r2SCAN+SOC gives Zr2Fe2Ni5 (C2/m, no. 12) a Zr orbital moment for magnetization along [0.42 0 1] of -0.006 μ_B, a Fe orbital moment for magnetization along [0.42 0 1] of 0.062 μ_B, a m_orb(Zr) for M ∥ b of -0.010 μ_B and a m_orb(Fe) for M ∥ b of 0.052 μ_B. r2SCAN+SOC gives Ca2GdBiO6 (R3, no. 146) an orbital moment of Gd for c-axis magnetisation of 0.016 μ_B and an orbital moment of Gd for a-axis magnetisation of 0.015 μ_B. r2SCAN+SOC gives TaFe2Ni (P4/mmm, no. 123) an orbital moment of Ta for c-axis magnetisation of -0.027 μ_B, an orbital moment of Fe for c-axis magnetisation of 0.050 μ_B and an orbital moment of Ni for c-axis magnetisation of 0.026 μ_B. r2SCAN+SOC gives Ba2YFeO6 (Fm-3m, no. 225) an orbital moment of Fe for c-axis magnetisation of 0.004 μ_B, an orbital moment of O for c-axis magnetisation of 0.002 μ_B, an orbital moment of Fe for a-axis magnetisation of 0.004 μ_B and an orbital moment of O for a-axis magnetisation of 0.002 μ_B.